Computed values

| Crystal | Space group | System | Functional | Formation energy E_f [eV] |
|---|---|---|---|---|
| CrWN2 | Cm, #8 | neutral Cr-on-N antisite (site 1 of 2), 32-atom cell, from the pure elements | SevenNet-l3i5 (machine-learned potential) | 4.58 |
| Mg3ZnSn2O8 | Imm2 | neutral Mg vacancy (6-fold site), 28-atom cell, from the pure elements | PBEsol | 8.59 |